Ag in #225, freestanding [111]-oriented nanowire, 0.56 nm in diameter,, 10 atoms per repeat, 300 K, current along the wire by PBEsol + non-self-consistent spin-orbit coupling on rescaled r2SCAN geometries (remark: not checked against measurements; partly reconstructed from the ideal cut) -> ballistic conductance G with a rigid -0.2 eV shift of the Fermi level 3.00 G₀, ballistic conductance G with a rigid -0.1 eV shift of the Fermi level 3.00 G₀, ballistic conductance G with a rigid +0.1 eV shift of the Fermi level 3.00 G₀, ballistic conductance G with a rigid +0.2 eV shift of the Fermi level 2.89 G₀